DFT results

Y2RuRh3Si4 [P-4m2]
functional: r2SCAN
mean interband ε″ (800–2500 nm): 27

Ga2Ag10Ca [Fmmm, #69]
functional: r2SCAN
E_f: -0.09 eV/atom

PbSb2Te4 [R-3m, #166]
functional: r2SCAN+rVV10 shifted to the HSE06 gap
computed energy difference ΔE (absorption onset minus band gap): 0.23 eV
direct-transition absorption onset at α = 10 × 10⁴ cm⁻¹: 1.21 eV
α_direct at λ = 589 nm: 120 per μm
theoretical maximum power conversion efficiency of a 0.5 μm thick solar cell from direct absorption: 17.2 %

Ca5VO6 [C2/m]
functional: r2SCAN+U
electron density-of-states effective mass: 1.7 m_0
Nc at 300 K: 5.6e+19 cm⁻³
energy offset of the next same-spin conduction band: 0.37 eV
mh: 13 m_0
hole DOS mass mdh: 12 m_0
Nv at 300 K: 1e+21 cm⁻³